DFT results

compound	space group	case	theory	remark	result
Mn5FeCo4	P4/mmm	-	PBEsol	-	net magnetization 1.89 μB/atom
La2Cu4Zn3In	P-4m2	neutral Cu vacancy (site 2 of 3), 30-atom cell, from the pure elements	r2SCAN	-	E_f 0.45 eV
Pd2B	Pnnm	Ti substituting for Pd, 1 in 16	HISS	-	D(E) averaged from about 0.4 eV below to about 0.4 eV above EF 0.191 states/eV per atom
In3PdRh2Y3	P-62m, no. 189	(10-10) face, 6.5 Å film	rev-vdW-DF2	-	work function 3.47 eV
Cl6Cs2Se	Fm-3m, no. 225	(110) face, 10.9 Å film	r2SCAN	-	calculated band gap 2.84 eV
InGaSn2	P4/mmm	Zn substituting for Ga, 1 in 8	r2SCAN+D3(BJ)-ATM	doubtful: the k-mesh, or the interpolation on it, may be too coarse	energy of substitution 0.68 eV
CsPrS2	R-3m, no. 166	(11-20) face, 8.4 Å film	PBEsol	-	work function 2.76 eV
In2S5Zn2	R3m, no. 160	Br_S (next to 1 Zn), 1 in 20	r2SCAN+D3(BJ)	-	lattice parameter along the a axis 3.875 angstrom; unit-cell edge length c 46.23 angstrom; avg. dopant–NN distance 2.419 angstrom; volumetric strain based on volume per atom 2.416 %